DFT results

According to DFT (PBEsol), Ga2 In1 N2 Sb1 (Imm2) (biaxially strained by +1% in the (001) plane) has an electronic DOS in a window of about ±0.2 eV centered on the Fermi energy of 0.195 states/eV per atom and an average in-plane normal stress (+ tensile, − compressive) of 1.431 GPa.